First-principles data

Q: What does r²SCAN give for MoTi₃ (112) (space group Immm, #71)?
A: The surface energy is 2.16 J/m2.